{"compound": "amorphous In-Ga-Zn oxide (In:Ga:Zn = 5:1:6)", "system": "In atom (bonded to 5 O; to 4 O without the defect; 2.82 Å from the defect) at interstitial H (charge -1; as a hydroxyl; nearest metals Zn at 2.5 Å, Zn at 2.6 Å, Ga at 2.7 Å, In at 2.7 Å and In at 2.8 Å)", "method": "r2SCAN", "remark": "not checked against measurements; a learned potential made the glass; it may ionize in a larger cell; metals trap two of the electrons, and in HSE06 such forms are almost never as stable as charge +1; includes a lasting rearrangement of the glass; without the cell's charged background, about 0.2 eV higher per unit of positive charge; with the core hole its sign may differ", "initial-state chemical shift of the In 1s binding energy from its mean in the defect-free film [eV]": -0.15, "initial-state chemical shift of the In 1s XPS binding energy from the same atom's defect-free value [eV]": -0.12}